Computed values

CoAsF8 [No. 2]
functional: r2SCAN+U
magnetic moment: 0.0 Bohr magnetons per atom

UFeBa2O6 [No. 139]
functional: r2SCAN+U
magnetic moment: 0.0 Bohr magnetons per atom

cubic thallium fluorosilicate
functional: DFT-PBE
magnetic moment: 0.0 Bohr magnetons per atom

θ-aluminum(III) oxide [No. 12]
functional: DFT-r2SCAN
magnetic moment: 0.0 Bohr magnetons per atom